Simulation summary

## Ge_Si near the a-SiO2/a-InGaZnO4 interface, site in the amorphous SiO2 film, 5.7 Å off interface 2, CN = 4 (O)
HSE06 results
remark: one site in one model
net spin polarization N↑ − N↓ in charge state 0: 0.00 μ_B
nearest-neighbour distance of the Ge atom (Ge–O), q = 0: 1.711 Å
partial charge of the germanium atom from intrinsic atomic orbitals, charge state 0: 1.71 e